{"formula": "Mg3RhIn3", "sg": "C2/m", "xc": "r2SCAN meta-GGA", "resistivity–mean free path product along the worst axis [×10⁻¹⁶ Ω m²]": 29.0}
{"formula": "Pd6Pt2Al", "sg": "C2/m", "xc": "r2SCAN meta-GGA", "resistivity–mean free path product along the worst axis [×10⁻¹⁶ Ω m²]": 13.0}
{"formula": "La2FeC", "sg": "Immm", "xc": "r2SCAN+rVV10", "resistivity–mean free path product along the worst axis [×10⁻¹⁶ Ω m²]": 47.0}
{"formula": "Y7AgS5", "sg": "Cmcm", "xc": "r2SCAN meta-GGA", "resistivity–mean free path product along the worst axis [×10⁻¹⁶ Ω m²]": 32.3}
{"formula": "Nb6MnRu", "sg": "I4/mmm", "xc": "r2SCAN meta-GGA", "resistivity–mean free path product along the worst axis [×10⁻¹⁶ Ω m²]": 24.6}
{"formula": "LaAuCd2", "sg": "Cmcm", "xc": "r2SCAN meta-GGA", "resistivity–mean free path product along the worst axis [×10⁻¹⁶ Ω m²]": 23.4}
{"formula": "Ti2MoSn", "sg": "P4/mmm", "xc": "r2SCAN meta-GGA", "resistivity–mean free path product along the worst axis [×10⁻¹⁶ Ω m²]": 20.1}
{"formula": "BaTaSe3", "sg": "P6_3/mmc", "xc": "r2SCAN+rVV10", "resistivity–mean free path product along the worst axis [×10⁻¹⁶ Ω m²]": 73.9}
{"formula": "ZrNbGe", "sg": "P4/nmm", "xc": "r2SCAN meta-GGA", "resistivity–mean free path product along the worst axis [×10⁻¹⁶ Ω m²]": 27.9}
{"formula": "Ag2InGa2", "sg": "C2/m", "xc": "r2SCAN meta-GGA", "resistivity–mean free path product along the worst axis [×10⁻¹⁶ Ω m²]": 16.1}
{"formula": "CaPdPb", "sg": "P-62m", "xc": "r2SCAN meta-GGA", "resistivity–mean free path product along the worst axis [×10⁻¹⁶ Ω m²]": 23.0}
{"formula": "CrMnNi2", "sg": "I4/mmm", "xc": "r2SCAN meta-GGA", "resistivity–mean free path product along the worst axis [×10⁻¹⁶ Ω m²]": 42.8}
{"formula": "PuSe", "sg": "R-3m", "xc": "r2SCAN meta-GGA", "resistivity–mean free path product along the worst axis [×10⁻¹⁶ Ω m²]": 164}
{"formula": "Ti6Sb2S", "sg": "P-62m", "xc": "r2SCAN meta-GGA", "resistivity–mean free path product along the worst axis [×10⁻¹⁶ Ω m²]": 32.5, "current spin polarization [%]": -16}
{"formula": "MgPd2Al", "sg": "P4/mmm", "xc": "r2SCAN meta-GGA", "resistivity–mean free path product along the worst axis [×10⁻¹⁶ Ω m²]": 9.82}
{"formula": "TiNbNiAu", "sg": "P4mm", "xc": "r2SCAN meta-GGA", "resistivity–mean free path product along the worst axis [×10⁻¹⁶ Ω m²]": 19.6}
{"formula": "TiWMn2", "sg": "P4/mmm", "xc": "r2SCAN meta-GGA", "resistivity–mean free path product along the worst axis [×10⁻¹⁶ Ω m²]": 19.8}
{"formula": "UNTe", "sg": "P4/nmm", "xc": "r2SCAN meta-GGA", "resistivity–mean free path product along the worst axis [×10⁻¹⁶ Ω m²]": 110, "current spin polarization [%]": 98}
{"formula": "Ag7Zn5", "sg": "C2/m", "xc": "r2SCAN meta-GGA", "resistivity–mean free path product along the worst axis [×10⁻¹⁶ Ω m²]": 12.6}
{"formula": "Ca8PdAg2", "sg": "Cm", "xc": "r2SCAN meta-GGA", "resistivity–mean free path product along the worst axis [×10⁻¹⁶ Ω m²]": 33.8}
{"formula": "LaY2As2", "sg": "P4/mbm", "xc": "r2SCAN+rVV10", "resistivity–mean free path product along the worst axis [×10⁻¹⁶ Ω m²]": 116}
{"formula": "Cr3Fe3GeAs2", "sg": "P-62m", "xc": "r2SCAN meta-GGA", "resistivity–mean free path product along the worst axis [×10⁻¹⁶ Ω m²]": 22.2, "current spin polarization [%]": -65}
{"formula": "TiMo4Al", "sg": "C2/m", "xc": "r2SCAN meta-GGA", "resistivity–mean free path product along the worst axis [×10⁻¹⁶ Ω m²]": 15.0}
{"formula": "La2PdAu3", "sg": "Pmm2", "xc": "r2SCAN meta-GGA", "resistivity–mean free path product along the worst axis [×10⁻¹⁶ Ω m²]": 18.9}